formula	space group	system	theory	remark	result	measured
SrTa2O6 (strontium metatantalate)	C2/m, #12	+1.5% biaxial strain in the (100) plane, other dimensions held	PBE0	-	calculated smallest direct gap 6.441 eV	unstrained SrTa2O6 (orthorhombic, Pnma): band gap 4.4 eV
BaCa5O6	C2/m	+3% biaxial strain in the (001) plane, other dimensions held	HSE06	-	calculated smallest direct gap 4.927 eV; mean in-plane stress, positive in tension 6.542 GPa	-
Heusler TiCo2Al	Fm-3m	+3% uniaxial strain along [001]	LDA	doubtful	volume 11.5 Å³/atom	-
In2GaAlAs4	P3m1, #156	on the lattice of In2GaAlP4	PBEsol+D3(BJ)	-	calculated smallest direct gap 0.338 eV	-
CoSc2O	R-3m, #166	-3% uniaxial strain along [0001]	HSEsol	-	volume 12.9 Å³/atom	-
Mg2CdZnTe4	P-4m2, #115	-	SCAN+rVV10	-	calculated band gap 1.82 eV	-
ZnSnHg4S2Se4	Cm, #8	-	PBEsol	-	hole mass (harmonic mean over directions) 0.672 m_e	-
Zr5Ir4Co	P4/mmm	-	PBEsol+DMFT	-	largest lasting moment of a d shell in the paramagnet 0.477 μB; largest instantaneous moment of a d shell 1.483 μB; mass enhancement of the quasiparticles 1.195	-